Calculated properties

WC gives the (110) surface of BaY4In5 (P4/mmm) (8.0 Å film) a workfunction of 3.0 eV. DFT-PBEsol predicts that the (100) surface of Fe3Al (I4/mmm) (6.0 Å film) has a workfunction of 4.8 eV. DFT-HSE06 predicts that the (100) surface of IrPt4Pd3 (I4/mmm) (9.7 Å film) has a workfunction of 5.5 eV. DFT-r2SCAN predicts that a (110) slab of YPtPdIn (F-43m) (9.5-Å-thick slab) has a workfunction of 3.6 eV. DFT-HSE06 predicts that a (010) slab of Pd6AuSb2 (C2/m) (6.2-Å-thick slab) has a workfunction of 4.7 eV. DFT-PBEsol gives a (10-10) slab of HfNiAl (P-62m) (11.8-Å-thick slab) a workfunction of 4.0 eV. DFT-HSE06 predicts that a (010) slab of Ag3InSn2 (Cmcm) (4.3-Å-thick slab) has a workfunction of 4.2 eV. DFT-HSE06 gives a (110) slab of Rh3Ni (Pmmm) (4.3-Å-thick slab) (remark: doubtful) a workfunction of 4.9 eV. BEEF-vdW predicts that a (101) slab of Sc4ZrN4 (I4/m) (11.4-Å-thick slab) has a workfunction of 3.2 eV. DFT-PBEsol gives a (100) slab of RuRh4Pt4 (I4/mmm) (12.2-Å-thick slab) a workfunction of 5.0 eV. r2SCAN+SOC predicts that the (101) surface of La2Rh2Pd (P4/mbm) (6.9 Å film) has a workfunction of 2.7 eV. DFT-r2SCAN predicts that a (010) slab of Sc3TaNb2C6 (C2/m) (4.8-Å-thick slab) has a workfunction of 3.8 eV. EV93 gives the (001) surface of FePTe (P21/c) (5.5 Å film) a workfunction of 4.0 eV. r2SCAN+SOC predicts that a (110) slab of BaIr8P4 (I4/m) (14.6-Å-thick slab) has a workfunction of 5.2 eV. DFT-PBEsol predicts that a (101) slab of Mg4Pt5Cu (P4/mmm) (11.6-Å-thick slab) has a workfunction of 3.9 eV. DFT-PBEsol predicts that the (100) surface of BaZnGe3 (I4mm) (9.4 Å film) has a workfunction of 3.6 eV.